First-principles data

When MgNiSc$_2$Te$_4$ (magnesium nickel scandium telluride) (#227) is calculated with r²SCAN+rVV10, the net moment is 0.00 μB/atom.

When Hf$_2$Co$_3$Be intermetallic (#166) is calculated with r²SCAN (remark: the magnetic order is undecided), the net moment is 0.45 μB/atom.

When Pb$_2$ZnSi$_2$O$_7$ (#70) is calculated with DD-r²SCANH with spin-orbit coupling, the calculated band gap is 5.36 eV.

We ran a calculation of effective masses (r²SCAN on HSE06's structure, without spin-orbit coupling) on Li$_3$Ga$_2$N$_3$ (lithium gallium nitride) (#186) (remark: or more) and found that its hole mass in the heaviest direction is 50 mₑ.

When Ru$_9$Al$_7$ intermetallic (#221) is calculated with r²SCAN, the energy of formation is -0.60 eV/atom.

We ran r²SCAN on Cr2B (I4/mcm) and found that its bulk modulus is 314 GPa.

We ran r²SCAN on Zr19Te20 (Pm) and found that its volume is 24.9 Å³/atom.

When Ge$_9$Se$_{16}$F$_4$ (#82) is calculated with HSE06, the calculated least direct gap is 2.82 eV.

We ran r²SCAN+rVV10, for its lowest face on RaSnO$_3$ (radium tin oxide) (#221) and found that its surface energy is 1.35 J/m².

We ran r²SCAN on Ba$_2$C$_6$O (#164) and found that its volume is 14.4 Å³/atom.

We ran HSE06 with spin-orbit coupling where it matters, over all directions on BaGeSiO$_5$ (#14) (carriers: electrons) and found that its mean electron mass is 0.49 m_e.

When Ca$_2$PbSnTe$_4$ (calcium lead tin telluride) (#166) is calculated with r²SCAN+rVV10, the shear modulus is 26 GPa and the Young's modulus is 65 GPa.

When a Hf$_2$ZrTa$_2$FeOs$_6$Ir$_3$Al$_5$(123) slab (#1) (nonmagnetic calculation) is calculated with r²SCAN, the surface energy is 2.79 J/m2.

When the (011) surface plane of Y$_3$Cu$_4$Si$_4$ (yttrium copper silicide) (#71) is calculated with r²SCAN, the surface energy is 1.56 J/m2.

When Bi2B3Br3 (I4/mcm) is calculated with HSE06, the calculated least direct gap is 2.04 eV.

When Ti13Nb2Al3Sb9 (P63/mcm) is calculated with r²SCAN, the net moment is 0.00 μB/atom.

We ran r²SCAN on Nb$_2$SiSe$_2$ (#194) and found that its volume is 20.0 Å³/atom.

When a SrCa$_3$Zr$_{16}$C$_{12}$N$_8$(0001) slab (#166) is calculated with r²SCAN, the surface energy is 1.51 J/m2.

We ran r²SCAN on Sm$_2$Ni$_2$Si$_2$I (#139) (remark: 4f moments left out) and found that its net moment is 0.00 μB/atom.

When a K$_3$Al$_2$SbTe$_3$(100) slab (#5) is calculated with r²SCAN+rVV10 (remark: about 1.3 eV more on a face of like energy), the semilocal ionisation energy is 2.52 eV and the semilocal electron affinity is 0.58 eV.

When LiLu15Ti7WO40 (P1) is calculated with r²SCANh, the density is 7.08 g/cm³ and the energy above competing phases is 98 meV/atom.

When K$_4$Ti$_3$Cl$_{10}$ (potassium titanium chloride) (#14) is calculated with r²SCAN+U, the energy of formation is -2.04 eV/atom.

When the (110) surface plane of InAlSe$_3$ (indium aluminum selenide) (#9) is calculated with r²SCAN, the surface energy is 0.37 J/m2.

We ran r²SCAN on Au$_2$Zr$_5$N$_4$ (gold zirconium nitride) (#194) and found that its volume is 14.2 Å³/atom.